Computed values

| formula | symmetry | theory | B0 [GPa] |
|---|---|---|---|
| NiCuAl2 | Cm | PBE | 134 |
| Co3Pd2 | I4/mmm, No. 139 | MACE-MPA-0 (machine-learned potential) | 173 |